Computed values

PET-OMat-S (machine-learned potential) run on tetragonal Au1 I6 In1 Rb2 (P4/mmm, #123) finished: volume = 42.5 Å³/atom
r²SCAN run on monoclinic ordered Si0.5Sn0.5 (C2/c, #15) finished: theoretical smallest direct gap = 0.606 eV
PBE+D3(BJ) run on trigonal Ga5 In3 Se5 Te3 (P3m1, #156), (11-20) biaxial strain, ε = +0.8% finished: energy relative to the unstrained cell = 0.478 meV/atom, mean in-plane stress, positive in tension = 0.425 GPa
rev-vdW-DF2 run on monoclinic Ge3 Se2 Sn1 Te2 (Pm, #6) finished: theoretical smallest direct gap = 0.563 eV
GGA-PBEsol run on ZrMoO6 (Pmm2), -3% biaxial strain in the (100) plane finished: longest distance from Mo to its first shell of neighbours = 1.948 Å, strain normal to the (100) plane = 0.456 %
GGA-PBEsol run on tetragonal Fe1 Ge4 Mn1 (I422, #97), (100) biaxial strain, ε = +2% finished: net magnetic moment = 0.43 μB/atom
HSE run on rhombohedral Al1 As5 Ga6 P2 (R3m, #160) finished: theoretical band gap = 1.71 eV
GGA-PBEsol run on orthorhombic Bi1 Fe1 O6 Pb1 Ti1 (Imm2, #44) finished: volume = 13.1 Å³/atom
SevenNet-l3i5+D3(BJ) (machine-learned potential) run on trigonal In2 O6 Zn3 (P3m1, #156) finished: volume = 13.1 Å³/atom
GGA-PBE run on tetragonal Ba2 Cr1 O8 Si2 (P4bm, #100) finished: density = 4.360 g/cm³, mean distance to the nearest neighbour = 1.797 Å, lattice constant a = 8.550 Å, lattice constant c = 5.322 Å, mean distance from the Cr site to its first shell of neighbours = 1.666 Å
revPBE run on As1 Ga1, -4.5% axial strain in the [111] direction finished: energy relative to the unstrained cell = 18.12 meV/atom, uniaxial stress, positive in tension = -5.298 GPa
SCAN run on trigonal ordered Ge0.5Si0.5C (P3m1, #156) finished: density of states within about 0.4 eV of the Fermi level = 0.161 states/eV per atom
LDA run on Cs2SnGeBr3Cl3 (Pmmm) (remark: doubtful: the gap is so narrow that the bands may be crossed or inverted) finished: theoretical smallest direct gap = 0.102 eV
SCAN run on rhombohedral Al1 N7 Sc3 Y3 (R3m, #160) finished: mean electron effective mass = 0.27 m_e
PBE+D3(BJ) run on W3MoS8 (Pmm2), -1.2% biaxial strain in the (010) plane finished: lattice constant a = 3.114 Å, lattice constant b = 12.16 Å, lattice constant c = 5.394 Å, density = 7.348 g/cm³, mean distance to the nearest neighbour = 2.397 Å, shortest distance from Mo to its first shell of neighbours = 2.394 Å
GGA-PBEsol run on Zr4CN3 (Pmmm), at 3 GPa finished: lattice constant a = 3.230 Å, lattice constant b = 4.559 Å, lattice constant c = 12.92 Å, density = 7.311 g/cm³, mean distance to the nearest neighbour = 2.273 Å, mean distance from the Zr site to its 6 nearest neighbours = 2.283 Å